According to PET-MAD-S 1.6 (machine-learned potential), a neutral Al-on-Mg antisite defect in MgPtAl₅ (P4/mmm) (28-atom cell, μi = μi(pure element)) has an E_form of 0.2 eV.

At the rev-vdW-DF2 level, substitutional Ta on the Zr site (site 2 of 2) in ZrSnS₃Se (P3m1) (1/6 substitution) shows an energy of substitution of 2.0 eV.

At the DFT-PBEsol level, substitutional Bi on the Te site in Cu₃VSe₂Te₂ (Cmm2) (1/8 substitution) shows a theoretical largest spacing between adjacent energy levels near the Fermi level of 0.355 eV and a theoretical HOMO-LUMO energy gap ΔEHL of 0.000 eV.

At the PBEsol+DMFT level, Ru5Co (P-3m1) shows a long-time d-shell moment in the paramagnet (maximum over sites) of 0.605 μB and a largest unscreened (instantaneous) d-shell local moment of 1.625 μB.

At the DFT-HSE06 level, V substituting for Y in fergusonite YNbO4 (C2/c) (1 in 8) shows a lattice constant a of 6.975 Å, a lattice parameter b of 10.92 Å, a c of 5.028 Å, an average distance from the dopant site to its 8 nearest neighbors of 2.281 Å and a relative change in volume per atom of -1.876 %.

At the v2-sregTM level, Tl substituting for In in ScPtPdIn (F-43m) (1 in 8) shows a D(E) averaged from about 0.4 eV below to about 0.4 eV above EF of 0.491 states/eV per atom.

According to GAM, substitutional Zr on the Hf site in GeHfO₃ (R3m) (1/9 substitution) (remark: doubtful: it includes the strain energy of another functional's geometry) has an energy of substitution of 0.3 eV.

According to DFT-r2SCAN, substitutional vanadium on the Ti site (site 1 of 2) in TiSi₃C₄ (P3m1) (with 25% vanadium) has a theoretical HOMO-LUMO energy gap ΔEHL of 0.000 eV.

According to DFT-PBEsol, a (001)-oriented SrPd₂Sb surface (Pnma) (film thickness 9.5 Å) has a theoretical band-gap energy of 0.0 eV.

According to DFT-r2SCAN, the neutral K vacancy in cubic perovskite KNiF₃ (40 atoms per supercell) has a mean outward NN displacement Δr around the defect of 0.065 Å and a displacement d_max of the most displaced host atom of 0.065 Å.

According to DFT (LDA), substitutional Si on the Sb site (site 1 of 3) in Sn₂BiSb₃Te₈ (R3m) (with 16.7% silicon) has a theoretical HOMO-LUMO energy gap ΔEHL of 0.000 eV.

At the DFT-r2SCAN level, substitutional B on the Si site (site 1 of 6) in PtSi₃P₂ (P1) (with 16.7% boron) shows a lattice constant a of 4.707 Å, a lattice parameter b of 5.473 Å, a c of 7.912 Å, an average distance from the dopant site to its 4 nearest neighbors of 2.072 Å and a relative change in volume per atom of -5.835 %.

At the DFT-r2SCAN level, the neutral B vacancy (site 2 of 2) in LaFe₃B₄O₁₂ (R32) (40 atoms per supercell) (remark: not the ground state) shows a mean outward NN displacement Δr around the defect of 0.260 Å and a displacement d_max of the most displaced host atom of 0.318 Å.

At the DFT-HSE06 level, a neutral Ga-on-Al antisite defect in InGa₂AlAs₄ (I-4) (32 atoms per supercell) shows a theoretical largest spacing between adjacent energy levels near the Fermi level of 1.325 eV and a theoretical HOMO-LUMO energy gap ΔEHL of 1.325 eV.

According to PBEsol+SOC, a (110)-oriented TaMn₂Si surface (Fm-3m) (film thickness 4.1 Å) has a work function Φ of 4.5 eV.

At the HSEsol level, Au₆Si (R-3) shows a D(E) averaged from about 0.4 eV below to about 0.4 eV above EF of 0.238 states/eV per atom.